## α-quartz silicon(IV) oxide, Si self-interstitial (Si_i), μ_tot(q = +4) = 0 μB, μ_tot(q = +3) = 1 μB, q = +3 in a metastable atomic configuration
HISS results
remark: one charge is never the lowest (negative U); an unsure charge correction; this method missed its lab check
transition level ε(4+/3+) measured from the VBM: 3.87 eV
transition level ε(4+/3+) measured down from the CBM: 5.10 eV

## a-InGaZnO4 (cooling rate 270 K/ps), O atom (bonded to 1 In, 1 Ga and 2 Zn; 3.22 Å from the defect) at an O vacancy (charge 0; the missing O was bonded to 1 In and 2 Zn; nearest metals Zn at 1.7 Å, Zn at 1.7 Å, In at 2.5 Å, Ga at 3.6 Å and Zn at 3.6 Å)
r2SCAN meta-GGA results
remark: such values missed their lab check; a learned potential made the glass
¹⁷O quadrupolar coupling constant C_Q: -3.51 MHz
asymmetry ηQ of the quadrupole coupling tensor: 0.86